{"formula": "Mn3FeS4", "sg": "P-3m1", "xc": "DFT-r2SCAN", "mean atomic volume [Å³/atom]": 16.5}
{"formula": "ordered Hg0.5Cd0.5AsP", "sg": "P4_1", "xc": "DFT-r2SCAN", "mean atomic volume [Å³/atom]": 25.1}
{"formula": "CuPt-ordered Ga0.5Al0.5As", "sg": "R3m", "xc": "DFT-r2SCAN", "mean atomic volume [Å³/atom]": 22.8}
{"formula": "Sc2Zr2GeO6(BO3)2", "sg": "C2", "xc": "DFT-r2SCAN", "mean atomic volume [Å³/atom]": 10.7}
{"formula": "Sn4O7F", "sg": "Imm2", "xc": "DFT-r2SCAN", "mean atomic volume [Å³/atom]": 12.8}
{"formula": "Na2LaAg(BO3)2", "sg": "P2_1/c", "xc": "DFT-HSE06", "mean atomic volume [Å³/atom]": 13.1}
{"formula": "LuHfB4", "sg": "P6/mmm", "xc": "DFT-r2SCAN", "mean atomic volume [Å³/atom]": 10.5}
{"formula": "HgGe5Si2SbAs", "sg": "Imm2", "xc": "DFT-r2SCAN", "mean atomic volume [Å³/atom]": 24.3}
{"formula": "Rb4Au3Br", "sg": "Cmcm", "xc": "DFT-r2SCAN", "mean atomic volume [Å³/atom]": 37.9}
{"formula": "Zn3FeTi4O12", "sg": "R3", "xc": "DFT-r2SCAN", "mean atomic volume [Å³/atom]": 10.3}
{"formula": "Re5Al3", "sg": "P4/nmm", "xc": "DFT-r2SCAN", "mean atomic volume [Å³/atom]": 14.2}
{"formula": "YAsSe", "sg": "Pnma", "xc": "DFT-r2SCAN", "mean atomic volume [Å³/atom]": 22.4}